Simulation summary

formula	symmetry	system	functional	remark	result
gas-phase reaction AlMe2(NCO) → AlMe2 + NCO	-	-	a collision-limit estimate on r²SCAN-D4//PBE0-D3(BJ)	not checked against measurements	upper limit of log10 k∞ (k∞ in s⁻¹) at 200 °C -38.2; upper limit of log10 k∞ (k∞ in s⁻¹) at 300 °C -28.3; upper limit of log10 k∞ (k∞ in s⁻¹) at 400 °C -21.4
copper dialuminide (CuAl₂)	I4/mcm	vacancy-mediated silver diffusion, occupying the Al lattice site, associated with a missing Al atom	PBEsol on r²SCAN geometries	not checked against measurements	solute–vacancy binding enthalpy at 0 K (positive when the pair is bound) 0.31 eV
baddeleyite-type hafnia	-	iron interstitial defect (Feᵢ), charge +2, spin 2, about Ci symmetry, nucleus: O with 4 Hf at 2.17 to 2.28 Å, 2.57 Å from the atom with the most spin, mean of 2 alike	r²SCAN on HSE06 geometries	the sign means little, as η is near 1	¹⁷O NQCC 1.37 MHz
β-Si3N4	P63/m	Zr on Si's site	r2SCAN meta-GGA	-	closest zirconium–nitrogen distance, charge state -4 1.91 Å; displacement of Zr from the lattice site in charge state -4 0.75 Å
reaction of [Zr(OH)₄(H₂O)₂] with HNO₂ in water to give [Zr(NO₂)(OH)₃(H₂O)₂] and H₂O	-	ligand, in any protonation state: nitrite	LC-ωPBE-D3(BJ)/SMD//B3LYP-D4 with no outer waters	not checked against measurements, and ωB97M-V/SMD's mean absolute error on binding constants is 8.1 log units	logarithm of the equilibrium constant (log_10 K) at 25 °C 4.6
Ir(111) (clean surface)	-	surface Ir atom (bonded to 9 Ir, and to C of the adsorbate; 0.1 Å above the adsorbate-free surface's top heavy atom; one of 2 alike) beside intact adsorbed C2H4, at a coverage of 0.98/nm²	r²SCAN on r²SCAN+rVV10 geometries	-	Bader effective charge of iridium in the ground state 0.05 e; Bader atomic charge q(Ir) in the core-hole final state, hole charge counted -0.12 e
amorphous indium gallium oxide with an atomic In:Ga ratio of 1:1	-	In atom (neighbours O at 2.12, 2.13, 2.15, 2.22 and 2.26 Å; H at 1.83 Å; nearest metal Ga at 3.06 Å; 1.83 Å from the defect) at interstitial H (charge -1; as H on metal; nearest metals In at 1.8 Å, Ga at 2.3 Å, Ga at 2.9 Å, In at 3.0 Å and Ga at 3.2 Å)	HSE06 ΔSCF on r²SCAN geometries	not checked against measurements; a learned potential made the glass; usually not the lowest form at this charge; without the cell's charged background, about 0.2 eV higher per unit of positive charge	In 3d core-level binding energy shift relative to the In average in the defect-free film -0.84 eV
fluorine-on-oxygen substitutional defect in amorphous indium-gallium-zinc oxide (In:Ga:Zn molar ratio of 2:3:1)	-	charge -1, as a fluoride ion, with two electrons trapped near it, with F bonded to Ga at 2.09 Å, In at 2.14 Å	r2SCAN meta-GGA	a learned potential made the glass	harmonic wavenumber of the highest localised defect vibration (host immobilised) 377 cm^-1; Bader charge on that F atom -0.82 e
IGZO (InGaZnO₄)	P2/m	fluorine interstitial defect (Fᵢ), Ga and Zn ordered in rows, charge 0, spin 1/2, about Cs symmetry, nucleus: F with 2 Zn at 1.93 Å and 1 Ga at 2.03 Å, part of the defect, 2.31 Å from the atom with the most spin	r²SCAN on HSE06 geometries	in a test radical the isotropic part was over 25% off the all-electron value	Fermi contact hyperfine constant for ¹⁹F 99.9 MHz; anisotropic ¹⁹F hyperfine constant b (A∥ = a + 2b) 65.7 MHz
Cu in place of one Mo atom 1.7 Å below the Si-terminated hexagonal MoSi2(10-11) surface	-	-	rev-vdW-DF2	-	height h of Cu above the top atoms of the bare surface -1.89 Å; off-centre displacement of the copper atom 0.23 Å; nearest-neighbor Cu–Si distance 2.48 Å; nearest-neighbor Cu–Mo distance 3.01 Å; q_Bader(Cu) -0.06 e; greatest distance moved by a host atom 0.30 Å
hydroxylated (101) face of α-cristobalite (SiO₂) bearing 4.9 Q³ silanols per nm²	-	etch step (*O)SiF3 + SF4(g) → *OSF3 + SiF4(g) (SF4 breaking the last Si-O back bond; once the site has reacted with 2 HF), cell area 1.63 nm²	r²SCAN+rVV10	not checked against measurements	reactant adsorption energy (negative if bound) -0.55 eV; E(separated products) − E(separated reactants) 0.17 eV; ΔE_rxn (separated reactants → separated products, best site found) -0.31 eV; adsorbed product complex energy with respect to the isolated reactants -0.15 eV
Al on In's site with added H near the interface of amorphous Al2O3 on bixbyite In2O3(001)	-	1.1 Å into the bixbyite In2O3 from interface 1	HISS	one site in one model; shallow levels aren't counted	q (stable for all EF in the bixbyite In₂O₃ gap) 1 e
gallium(III) arsenide (GaAs)	F4̄3m	Li_i at a (110) anti-phase boundary (APB), with an in-plane translation away from the ideal structure, q = +1	r²SCAN (VASP)	-	Bader charge on Li at the most stable fault site 0.9 e; minimum Li–Ga separation for the most stable site within the fault 2.512 Å; Bader charge of Li far from the fault 0.9 e; distance from Li to its nearest As neighbor in the bulk-like region far from the fault 2.494 Å
intermediate formed when SiF₄ undergoes gas-phase ligand exchange with AlH(CH₃)₂ to yield SiHF₃ and Al(CH₃)₂F	-	singlet, both breaking and forming bonds present	PBE0-D3(BJ)//ωB97X-D3(BJ)	not checked against measurements	H(298 K) − ΣH(free reactants, 298 K) -26.9 kJ mol⁻¹
gas-phase reaction MoO2Br2 + Si(NH2)3 → MoO2Br + SiBr(NH2)3	-	second reactant: a molecular model of a K centre, which is a threefold Si with an unpaired electron; surface modeled: silicon nitride	r²SCAN-D4//ωB97X-D3(BJ)	not checked against measurements; the pair has a much lower bound form, so the molecule may stay on the site instead	ΔrH(298 K) -48.3 kJ mol⁻¹
silicon (Si)	-	hydrogen interstitial defect (Hᵢ), N↑ − N↓ equivalent to 0 μB at q = +1 and 1 μB at q = 0	r2SCAN meta-GGA	one charge is never the lowest (negative U); such barriers missed their lab check, and real ones can be far lower	Marcus electron-capture barrier, q = +1 0.11 eV; hole capture barrier Eb (classical, CCD, initial charge state q = 0) 2.37 eV; nonradiative hole capture barrier in the Marcus approximation, charge state 0 before capture 2.48 eV
gas-phase reaction Mo(OEt)6 → Mo(OEt)5 + OEt	-	-	a collision-limit estimate on r²SCAN-D4//PBE0-D3(BJ)	not checked against measurements	upper limit of log10 k∞ (k∞ in s⁻¹) at 200 °C -5.7; upper limit of log10 k∞ (k∞ in s⁻¹) at 300 °C -1.0; upper limit of log10 k∞ (k∞ in s⁻¹) at 400 °C 2.3
α-Al2O3	R-3c	Zr on Al's site next to interstitial H, charge 0, C3 symmetry, local vibrational mode: the 2nd highest of 2, 2-fold degenerate	r2SCAN meta-GGA	-	change in harmonic wavenumber upon deuteration at the defect's H site -317.0 cm^-1; H/D wavenumber ratio in the harmonic approximation on deuteration of the defect 1.356
Cu2O(100) with 5.6 bridging OH per nm² (a model of copper's native oxide)	-	H2O adsorbed on a full inhibitor layer of acetic acid (bound by AcOH + OH* → C2H3O2* + H2O; 5.6 per nm²), 1.43 nm² cell	transition-state theory on r²SCAN+rVV10	this method missed its lab check on layers' densities and losses; the reference surface relaxed to a lower form	Arrhenius activation energy of molecular desorption at 250 °C 0.39 eV; log10(ν_des / s⁻¹) for desorption of the intact molecule at 250 °C 16.6; log10[k_des,mol (s⁻¹)] at 150 °C 12.0; log10[k_des,mol (s⁻¹)] at 250 °C 12.9
Mo adatom on the bcc Mo(321) surface	-	surface reconstruction not considered	RPBE + transition-state theory with r²SCAN vibrations	the same calculation in r2SCAN missed its lab check	log₁₀(D⊥ / cm² s⁻¹) of the defect at 300 °C, perpendicular to [1̄11] -15.1; log10 of the thickness–diffusivity product δD_s for surface diffusion perpendicular to [1̄11] in cm³ s⁻¹ at 100 °C -37.1; log10 of the thickness–diffusivity product δD_s for surface diffusion perpendicular to [1̄11] in cm³ s⁻¹ at 300 °C -27.3; log10 of the thickness–diffusivity product δD_s for surface diffusion perpendicular to [1̄11] in cm³ s⁻¹ at 400 °C -24.6
fluorite calcium fluoride	-	Liᵢ migration, path: the lowest for long-range travel, charge +1	r2SCAN meta-GGA	not checked against measurements	minimum eigenvalue of ΔPij = Pij(saddle) − ⟨Pij(ground state)⟩, averaged over orientations, P being the elastic dipole tensor (positive for expansion) 1.8 eV; second-largest eigenvalue of the migration dipole tensor P_sad − ⟨Pgs⟩, ground state averaged over its orientations, positive sign for dilation 4.0 eV; highest principal value of the activation elastic dipole tensor (saddle point minus orientation-averaged ground state, positive for expansion) 10.7 eV
Si0.5Ge0.5(100)-(2×1), with one Cl on each dimer atom	-	one impact of a neutral 25 eV Ar atom, incident along the normal, on a line that passes 1.58 Å from Cl 1.9 Å above the top and 1.82 Å from Si 2.5 Å below the top, slab at 0 K, depths below the host's highest atom, negative above it	r²SCAN molecular dynamics	the total energy wasn't well conserved; one trajectory, not a mean	projectile KE after 33.3 fs 14.24 eV; projectile KE after 41.2 fs 13.77 eV; projectile KE after 85.5 fs 4.78 eV; projectile KE after 190.2 fs 3.39 eV; projectile KE after 271.2 fs 3.11 eV; projectile KE after 352.2 fs 3.45 eV
the reaction Al(CH3CH(CH2)CH3)(MeCp)* → Al(MeCp)* + CH3CH(CH2)CH3* on Al/Sc-terminated Al3Sc(111)	-	-	rev-vdW-DF2	this method puts whole depositions too far uphill	reaction energy for separately adsorbed reactants and products -0.14 eV
the aqueous equilibrium [Ru(H2O)6]³⁺ + C5H7O2⁻ ⇌ [Ru(C5H7O2)(H2O)4]²⁺ + 2 H2O	-	ligand, in any protonation state: acetylacetonate	LC-ωPBE-D3(BJ)/SMD//B3LYP-D4 with no outer waters	the same calculation in ωB97M-V/SMD missed its lab check; the method's mean absolute error on like measurements is 8.8 log units	log10 of the association constant at 25 °C 29.4
gaseous Cu4(C3F5O2)4 in the saturated vapor over solid Cu4(C3F5O2)4 (C3F5O2 has SMILES O=C([O-])C(F)(F)C(F)(F)F)	-	molecular crystal, P1̄, Z = 2 (primitive cell), ordered model of the disordered structure	r²SCAN-D4//rev-vdW-DF2	the same calculation in rev-vdW-DF2 missed its lab check on differences between like compounds; melting and decomposition are ignored; this method overstates metal-organics' vapor pressures, on average over tenfold; the crystal's bond lengths may be wrong, to judge by measurements; a very soft mode may overstate the entropy and pressure	yi at T_sat(1 Torr) 1
4H-silicon carbide	-	germanium-for-carbon substitution (Ge_C), lattice site of multiplicity 2 and Wyckoff letter b, bonded to 4 Si, bond lengths averaging 1.88 Å	r2SCAN meta-GGA	the spin is unsure	unpaired-electron count n_unp at a net charge of +1 1; unpaired-electron count n_unp at a net charge of 0 0.0; Ge local moment for q = +1 (PAW sphere) 0.18 μB
glassy Ga₂O₃	-	Ga atom (bonded to 4 O; 2.84 Å from the defect) at an O vacancy holding one H (charge -1; as H on metal; the missing O was bonded to 3 Ga; nearest metals Ga at 1.1 Å, Ga at 1.6 Å, Ga at 2.5 Å, Ga at 3.1 Å and Ga at 3.4 Å)	LAK on r²SCAN geometries	such values missed their lab check; a learned potential made the glass; metals trap two of the electrons, and in HSE06 such forms are almost never as stable as charge +1	C_Q(⁷¹Ga) -19.7 MHz
polar Pca2₁ phase of ZrO₂ with 3.12 cat.% Mn and compensating vacancies on 1.56% of O sites	-	mechanically free, single SQS configuration Zr₃₁MnO₆₃, uniform polarization flip, spacer layers turn polar and polar layers turn into spacers	r2SCAN meta-GGA	the same calculation in r2SCAN+rVV10 missed its lab check; real films switch at far lower fields	theoretical intrinsic coercivity from the steepest slope of the polarization-reversal path, forward 8.9 MV/cm; backward intrinsic coercive field (maximum-slope estimate from the switching path) 7.3 MV/cm
5-layer stack of BN in Ab Bc Ca Bc Cb stacking	-	stacking listed bottom to top, anions in uppercase	HSE06 on r²SCAN+rVV10 geometries	not checked against measurements	theoretical band gap 5.51 eV
aluminum (Al)	Fm3̄m	cleavage along a (111) plane doped with Cu at Al sites, 1 Cu per 4 primitive in-plane unit cells (planar density 3.63 × 10¹⁴ cm⁻²), electrically neutral cell, fracture plane between layers initially 2.30 Å apart	r2SCAN meta-GGA	-	energy per unit area to pull the two half-crystals rigidly apart by 0.25 Å 0.166 J/m²; energy per unit area to pull the two half-crystals rigidly apart by 0.45 Å 0.434 J/m²; energy per unit area to pull the two half-crystals rigidly apart by 0.5 Å 0.506 J/m²; energy per unit area to pull the two half-crystals rigidly apart by 0.65 Å 0.721 J/m²; energy per unit area to pull the two half-crystals rigidly apart by 0.9 Å 1.036 J/m²; energy per unit area to pull the two half-crystals rigidly apart by 1.4 Å 1.463 J/m²
intermediate in the aqueous cleavage of the Si-O bond of Si(OH)2F-OSi(OH)3 (a cluster model of SiO2) by HO2⁻ (keeping its O-O bond)	-	3 further explicit waters, etchant at 1 mol/L, associative path; at this point: adduct	B3LYP-D4/C-PCM	-	length of the Si–O bond to the leaving group 1.667 Å
H-passivated Ge(111)	-	reaction SiH4(g) + H* → SiH3* + H2(g) (exchange with a surface group; the molecule's Si atom gives one of its own H atoms to the leaving group, and takes the surface's) at a surface Ge atom, 1.25 nm² supercell	transition-state theory on r²SCAN+rVV10	not checked against measurements	log rate (base 10, s⁻¹ per free site) with the gas at 1 Torr as the initial state, at 300 °C -14.0; log rate (base 10, s⁻¹ per free site) with the gas at 1 Torr as the initial state, at 400 °C -11.0; log rate (base 10, s⁻¹ per free site) with the gas at 1 Torr as the initial state, at 500 °C -8.8